{"compound": "orthorhombic tridymite (SiO2)", "space_group": "C2221", "system": "(110) surface, 13.2 Å film", "measured": "SiO2 (amorphous): electron affinity = 0.9 eV (300 K, approximate)", "method": "TPSS", "electron affinity χ [eV]": 4.8}
{"compound": "Ca4PSbO", "space_group": "I4mm", "system": "(100) surface, 4.5 Å film", "method": "DFT (PBEsol)", "electron affinity χ [eV]": 1.6}
{"compound": "SnGeC2", "system": "neutral C vacancy (next to 2 Ge and 1 Sn) in a sheet, 32-atom cell", "method": "DFT (PBEsol)", "electron affinity χ [eV]": 4.0}
{"compound": "BiSbTe3", "system": "neutral Bi-on-Sb antisite in a sheet, 20-atom cell", "method": "PBE+D3(BJ)", "electron affinity χ [eV]": 4.1}